DFT results

crystal	symmetry	method	elastic Debye temperature [K]
Cs₂NbCl₄Br₂	I4/mmm	PBEsol	135.5
HgZn₂S₃	R3m	PBEsol	258.9
Mg₂Cd₃STe₄	Cm	PBEsol	177.3
Nb₂WMo	P4/mmm	PBEsol	356.2
MgGaAlSe2TeS	P1	HSE06	250.3
CoPdPt2Se6	R-3	r2SCAN	198.7
Ni₂Cu₄SnSb₇	Pm	PET-OMat-S (machine-learned potential)	202.2
LaPdZn	Pnma	r2SCAN	163.3